{"formula": "AgGaTe2", "sg": "I-42d", "expt.": "thermal conductivity = 1 W/(m K) (chalcopyrite, 300 K)", "xc": "r2SCAN+rVV10", "a-axis lattice thermal conductivity at 300 K (r2SCAN, phonon BTE) [W/(m K)]": 1.58, "b-axis lattice thermal conductivity at 300 K from the Boltzmann transport equation with r2SCAN [W/(m K)]": 1.58, "c-axis lattice thermal conductivity at 300 K from the Boltzmann transport equation with r2SCAN [W/(m K)]": 1.54, "thermal-conductivity-weighted median phonon mean free path at 300 K from r2SCAN BTE calculations [nm]": 42.4, "average lattice thermal conductivity κ_L at 300 K without isotope scattering (Boltzmann transport equation, r2SCAN) [W/(m K)]": 1.58, "r2SCAN BTE 4ph share of heat-carrying phonon scattering at T = 300 K [%]": 26.9}
{"formula": "MoMn₂B₄(015) surface", "sg": "Immm", "xc": "r2SCAN", "specific surface energy [J/m²]": 2.2}
{"formula": "3R-ZrCl₂", "xc": "AMSET without the carriers' screening of phonons (r2SCAN's bands fitted to HSE06's, with spin-orbit coupling)", "Fröhlich scattering fraction for holes in the impurity-free crystal at 900 K [%]": 84, "p-type power factor anisotropy at 900 K (AMSET, best-axis peak over worst-axis value at the same doping)": 68.7, "maximum p-type power factor along the best axis at 900 K from AMSET [μW/(cm K²)]": 75.7, "AMSET-predicted p-type electrical conductivity at a carrier density of 10¹⁹ cm⁻³ and T = 900 K [S/cm]": 66, "hole mobility at p = 10¹⁹ cm⁻³ and 900 K (AMSET) [cm²/(V s)]": 41}
{"formula": "BaFe₂(P₂O₇)F₂", "sg": "Pmmn", "xc": "r2SCAN+U", "maximum local magnetic moment [Bohr magnetons]": 3.45, "magnetization [T]": 0.00, "E(lowest non-FM order) − E(FM) [meV per magnetic atom]": -1}
{"formula": "Ag₂(NO₃)Cl", "sg": "Pnma", "xc": "a learned potential, harmonic, on a structure that the potential relaxed and DFT didn't", "lowest zone-center optical phonon frequency (MLIP, imaginary shown as negative) [cm⁻¹]": -67, "maximum phonon frequency at Γ from a machine-learned interatomic potential (no NAC) [cm⁻¹]": 1433, "MLIP-predicted frequency of the softest cell-doubling mode (negative for an unstable mode) [cm⁻¹]": -66, "most negative phonon frequency (MLIP, 0 if no imaginary modes) [cm⁻¹]": -67, "maximum phonon frequency (machine-learning potential) [cm⁻¹]": 1433}
{"formula": "In₂TeSe", "sg": "P-6m2", "xc": "r2SCAN+rVV10", "compression modulus [GPa]": 25}
{"formula": "Zr₂Zn", "sg": "I4/mmm", "xc": "r2SCAN", "mass per unit volume [g/cc]": 6.72, "signed distance to the hull of all other phases (positive above) [meV per atom]": 19, "E_coh [eV per atom]": 4.47, "electronic density of states at the Fermi level N(E_F) [per eV per atom]": 0.95}
{"formula": "Sc2ZnN", "sg": "Cmcm", "xc": "r2SCAN, from the Fermi surface", "mean plasma frequency [eV]": 2.88}